barium phosphide (Ba2P) (R-3m), (10-11)-oriented surface, thickness t = 7.8 Å | GGA-PBEsol | density of electronic states g(E) within roughly 0.2 eV on either side of the Fermi level: 0.610 states/eV per atom
wurtzite indium(III) nitride (P6_3mc), (10-10)-oriented surface, thickness t = 6.1 Å | DFT-LDA | EA: 4.90 eV [expt.: InN (P63mc): electron affinity = 5.8 eV (approximate value)]